cubic boron nitride, titanium-for-boron substitution (TiB), M_tot = 1 μ_B at q = 0, M_tot = 2 μ_B at q = -1 by HISS + one-dimensional multiphonon theory with HSE06 coupling (remark: such values missed their lab check badly, and real capture can be far faster) -> direct multiphonon electron capture cross-section at 300 K, charge state 0 6.8e-18 cm²
cubic ceria, oxygen monovacancy (VO), M_tot = 0 μ_B at q = +2, M_tot = 1 μ_B at q = +1 by DD-r²SCAN + one-dimensional multiphonon theory with HSE06 coupling (remark: from an extrapolated curve; near or past the s-wave limit, so it only shows fast capture; such values missed their lab check badly, and real capture can be far faster) -> direct multiphonon electron capture cross-section at 300 K, charge state +2 1.3e-13 cm²